First-principles data

When AlB2-type YB2 [P6/mmm] is calculated with DFT-LDA, the density of states within about 0.2 eV of the Fermi level is 0.335 states/eV per atom and the mean Fermi velocity is 5.872 10⁵ m/s.